Calculated properties

With hybrid DFT (HSE06), we obtain for Ba2AgO2I [R-3m] a computed electronic band gap of 3.91 eV.
With WC, we obtain for tetragonal HfTiRuN$_3$ [I4mm] a computed electronic band gap of 0.00 eV.
Calculations on tetragonal SrMgAu$_2$ [P4/mmm] (cell parameters taken from CaMgAu$_2$) with MS-B86bl yield a computed electronic band gap of 0.00 eV.
With hybrid DFT (HSE06), we obtain for IrAg2Cu3 [P2/m] a computed electronic band gap of 0.00 eV.